DFT results

## SiO₂/4H-SiC(112̄0), Si vacancy with added 2 H (charge 0; 2.1 Å into the 4H-SiC from the interface; nearest its centre are H at 0.8 Å, H at 0.9 Å and C at 1.8 Å) in a stack
PBEsol on HSE06 geometries results
remark: atoms' shifts narrowly missed their lab check; one small model of the interface
defect-induced Si 2p BE shift in the initial-state approximation (one atom, 3.0 Å from the defect center): -0.19 eV
defect-induced O 1s BE shift in the initial-state approximation (one atom, 3.1 Å from the defect center): -0.07 eV
defect-induced ΔEB(Si 2p) (initial state, averaged over 4 atoms 3.1 Å from the defect center): -0.12 eV
defect-induced Si 2p BE shift in the initial-state approximation (one atom, 3.2 Å from the defect center): -0.09 eV
defect-induced O 1s BE shift in the initial-state approximation (one atom, 3.3 Å from the defect center): -0.06 eV
defect-induced ΔEB(Si 2p) (initial state, averaged over 3 atoms 3.3 Å from the defect center): -0.13 eV